Calculated properties

1. tetragonal Y2SbSe [P4/mmm, No. 123]: HSE06 single-crystal elastic constant C13 20.41 GPa, single-crystal elastic constant C33 179.4 GPa, single-crystal elastic constant C44 30.10 GPa, VRH Poisson's ratio 0.244, aggregate compressional wave velocity VP 4.743 km s⁻¹, transverse elastic wave velocity in the polycrystal 2.758 km s⁻¹
2. TiTaNb2 [F-43m]: BEEF-vdW min. optical phonon freq. at Γ (imag. as negative) 102.1 cm⁻¹
3. monoclinic Zn2Cd3STe4 [Cm, No. 8]: PET-MAD-S 1.6 (machine-learned potential) ΔEf -0.6 eV/atom
4. Ca3WO6 [P21/c], +0.75% shear strain between [100] and [010]: r²SCAN min. optical phonon freq. at Γ (imag. as negative) 76.30 cm⁻¹, mean high-frequency relative permittivity 4.044, directionally averaged long-wavelength refractive index 2.011